At the rev-vdW-DF2 level, Ru(CH3C(CH)C(CH2)CH3)(CO)3 adsorbed on Ru/Si-terminated CsCl-type RuSi(110) shows a shortest bond from adsorbate Ru to surface Si of 2.51 Å, a shortest bond from adsorbate Ru to surface Ru of 2.85 Å, a shortest bond from adsorbate C to surface Ru of 2.01 Å, a longest Ru-C bond length within the adsorbate of 2.22 Å, a longest C-C bond length within the adsorbate of 1.52 Å and a longest C-O bond length within the adsorbate of 1.18 Å.